Calculated properties

amorphous In-Zn mixed oxide with a molar In-to-Zn ratio of 1:2, O atom (neighbours In at 2.16 Å (which has 4 O), In at 2.25 Å (6 O), In at 2.37 Å (6 O), In at 2.44 Å (6 O); 2.66 Å from the defect) at an O vacancy (charge +1; the missing O was bonded to 2 In and 2 Zn; nearest metals In at 1.8 Å, Zn at 2.0 Å, In at 2.6 Å, Zn at 3.0 Å and Zn at 3.0 Å) | r2SCAN (remark: not checked against measurements; a learned potential made the glass; this form is never the stable one in HSE06) | isotropic ¹⁷O hyperfine constant a_iso -36.2 MHz | principal ¹⁷O HFCC (smallest in magnitude) -19.0 MHz | ¹⁷O hyperfine tensor eigenvalue of second-largest magnitude -19.5 MHz | largest-magnitude principal value of the ¹⁷O hyperfine tensor -70.0 MHz
TS2 for NH3-assisted Si–O hydrolysis of SiF3-OSiH3 (SiO2 cluster model) in water, 3 further explicit waters, etchant at 1 mol/L, associative path; at this point: 2 H transfers | B3LYP-D4/C-PCM | length of the Si–O bond to the leaving group 1.650 Å | magnitude of the unstable-mode frequency 445 cm⁻¹
InBi in P4/nmm, r2SCAN structure | HSE06 (remark: without dispersion, so weakly bound layers or chains may lie too far apart) | average Fermi velocity 8.49 ×10⁵ m/s
α-quartz silicon(IV) oxide, B_Si-F_O pair, charge -1, spin 1/2, about C1 symmetry, nucleus: B with 3 O at 1.43 to 1.44 Å and 1 F at 1.48 Å, part of the defect, 3.45 Å from the atom with the most spin | r²SCAN on HSE06 geometries (remark: this charge is never the stable one) | C_Q(¹¹B) 1.29 MHz | spin density integrated over the atom's Voronoi cell 0.006 electrons